r²SCAN+D3(BJ)-ATM predicts that TlGaCl2F4 [C2/m] has a formation energy per atom of -1.97 eV/atom.
PBEsol gives Ba₃Ca₄O₇ [#71] a hole effective mass m_h* harmonically averaged over directions of 0.866 mₑ.
PET-MAD-S 1.6 (machine-learned potential) predicts that RaAu₂Cl₆ [#71] (remark: without LO-TO splitting) has a highest phonon wavenumber at q = 0 (without LO–TO splitting) of 308 1/cm.
r2SCAN gives B27-titanium monoboride a DOS within ~0.2 eV of E_F of 0.461 states/eV per atom, a Voigt–Reuss–Hill shear modulus of 201.6 GPa, a polycrystalline Young's modulus (Hill) of 460.6 GPa, a polycrystalline Poisson's ratio ν (Hill average) of 0.142, a longitudinal wave speed c_L in a polycrystal of 10.27 km s⁻¹ and a transverse elastic wave velocity in the polycrystal of 6.631 km s⁻¹. Measurements on TiB (Pnma) find a Young's modulus of 467 GPa (whisker).